Computed values

gallium(III) nitride (GaN), As–Fe defect pair (As_N–Fe_Ga), charge +1, spin 2, about C3v symmetry, nucleus: Ga with 4 N at 1.94 to 2.00 Å, 4.66 Å from the atom with the most spin
functional: r2SCAN on HSE06 geometries
remark: may be spin-contaminated; the isotropic part lacks core polarization; in a test radical the isotropic part was over 25% off the all-electron value
isotropic ⁶⁹Ga hyperfine coupling a: 1.94 MHz
axial ⁶⁹Ga hyperfine coupling b (A∥ = a + 2b): 0.52 MHz